At the r²SCAN level, Si substituting for Sc at the coincidence interface of Al3Sc(111) with Ti-terminated TiN(111) (substituting for Sc 3.6 Å from the interface plane, one solute atom per 0.87 nm², matched at 1:4 surface cells, rotated by 0°, TiN strained by -3.4% and -3.4%) (remark: not checked against measurements; an idealized interface, with no sites tried inside the TiN) shows a segregation energy relative to a substitutional site in bulk Al3Sc (negative = favorable segregation) of -0.08 eV.

According to RPBE, S substituting for Al at the Σ5 (310)[001] symmetric tilt grain boundary in L12 Al3Sc (one solute atom per 1.06 nm²) (remark: not checked against measurements) has an impurity segregation energy at the most favourable site with respect to a substitutional lattice site in bulk Al3Sc (negative = exothermic) of -1.70 eV.

According to GGA-PBEsol, S substituting for Al at the coincidence interface of Al3Sc(111) with N-terminated WC-type TaN(0001) (one solute atom per 0.87 nm², matched at 1:4 surface cells, rotated by 0°, TaN strained by -1.6% and -1.6%) (remark: not checked against measurements; an idealized interface, with no sites tried inside the TaN) has an impurity segregation energy at the most favourable site with respect to a substitutional lattice site in bulk Al3Sc (negative = exothermic) of -0.40 eV.

According to r²SCAN, Si on the Al site at the coincidence interface between Al3Sc(111) and O-terminated α-quartz SiO2(0001) (Al-site substitutional solute 3.0 Å off the interface plane, 1 solute per 0.87 nm², 3:4 surface-cell ratio, 30° in-plane rotation, SiO2 under 1.7% and 1.7% strain) (remark: not checked against measurements; an idealized interface, with no sites tried inside the SiO2; the partner has distorted; a lower structure may exist) has a segregation energy relative to a substitutional site in bulk Al3Sc (negative = favorable segregation) of -0.42 eV.

According to GGA-PBEsol, substitutional P on the Al site at the Al3Sc(111)/Ti(0001) coincidence interface (1 solute per 0.87 nm², 1:4 surface unit cell match, twist angle 0°, Ti strain -1.6% and -1.6%) (remark: not checked against measurements; an idealized interface, with no sites tried inside the Ti; a lower structure may exist; a lower, rearranged form isn't counted) has an impurity segregation energy at the most favourable site with respect to a substitutional lattice site in bulk Al3Sc (negative = exothermic) of -0.87 eV.